- IrSi$_2$ in Cmce: r²SCAN calculated band gap 0.00 eV
- zinc diazide in P2$_1$/c: HSE06 calculated band gap 4.91 eV
- Mg$_7$MnScGa$_8$Al$_7$O$_{32}$ in P1: HSE06 calculated band gap 3.63 eV
- Cs$_4$In$_3$AlSi$_2$P$_8$ in I222: HSE06 calculated band gap 2.23 eV